| Crystal | Symmetry | Case | Theory | Remark | Result |
|---|---|---|---|---|---|
| gallium nitride (GaN) | - | Fe-Ge pair (Fe_Ga–Ge_Ga) | HSE | shallow levels aren't counted | highest stable charge 1 e; lowest stable charge 0 e |
| baddeleyite-type HfO2 | - | Ba-S pair (Ba_Hf–S_O) | HSE | Ba_Hf–S_O(+4) may not be converged; shallow levels aren't counted | highest stable charge 4 e |
| 3C-SiC | F-43m, cubic | B-P pair (B_C–P_Si) | HSE | shallow levels aren't counted | highest stable charge 1 e; lowest stable charge 0 e |
| aluminum nitride (AlN) | - | Hf-Zn pair (Hf_Al–Zn_Al) | HSE | shallow levels aren't counted | highest stable charge 1 e; lowest stable charge -1 e |